Simulation summary

DFT (LDA) gives Ca2Ba2SeSTe2 (space group Pm) (1 + 1 superlattice) (remark: doubtful: it includes the strain energy of another functional's geometry) a formation enthalpy of -2.02 eV atom⁻¹. DFT-HSE06 predicts that Pt3Pd3Nb2 (space group Pmmn) (2 + 2 superlattice) has a formation enthalpy of -0.70 eV atom⁻¹. WC gives chalcopyrite AgInS2 (space group I-42d) (remark: doubtful: it includes the strain energy of another functional's geometry) a formation enthalpy of -0.42 eV atom⁻¹. MS2 predicts that CuZr2As2 (space group P63/mmc) (remark: doubtful: it includes the strain energy of another functional's geometry) has a formation enthalpy of -0.89 eV atom⁻¹. DFT-HSE06 predicts that MoP2 (space group Cmc21) has a formation enthalpy of -0.62 eV atom⁻¹. SevenNet-0 (machine-learned potential) predicts that Ga2In2AsPSb2 (space group P2) (1 + 1 superlattice) has a formation enthalpy of -0.17 eV atom⁻¹. DFT-r2SCAN predicts that BiRh2SbS2 (space group P21) (4 + 4 superlattice) has a formation enthalpy of -0.58 eV atom⁻¹. mBEEF gives Ru2MoTaSi2 (space group Pmm2) (2 + 2 superlattice) a formation enthalpy of -0.42 eV atom⁻¹. DFT-HSE06 gives Cd2Nb4TiZr (space group Pmmm) (2 + 2 superlattice) a formation enthalpy of 0.14 eV atom⁻¹. DFT (LDA) predicts that RhRuMoW (space group P4/mmm) (2 + 2 superlattice) (remark: doubtful: it includes the strain energy of another functional's geometry) has a formation enthalpy of -0.06 eV atom⁻¹. MS1 gives Ga4YNdSb2 (space group P4/mmm) (1 + 1 superlattice) (remark: doubtful: it includes the strain energy of another functional's geometry) a formation enthalpy of -0.58 eV atom⁻¹. PET-OMAD-S (machine-learned potential) predicts that Pd2Ag4SrBa (space group Amm2) (1 + 1 superlattice) has a formation enthalpy of -0.25 eV atom⁻¹. DFT-r2SCAN predicts that AuTa3 (space group P4/mmm) has a formation enthalpy of -0.04 eV atom⁻¹. N12 gives Y5C (space group R-3m) (remark: doubtful: it includes the strain energy of another functional's geometry) a formation enthalpy of -0.06 eV atom⁻¹. DFT (LDA) predicts that AuCd-type PtNb (remark: doubtful: it includes the strain energy of another functional's geometry) has a formation enthalpy of -0.65 eV atom⁻¹. MACE-MPA-0 (machine-learned potential) gives Sn2CdCa4 (space group R-3m) a formation enthalpy of -0.57 eV atom⁻¹.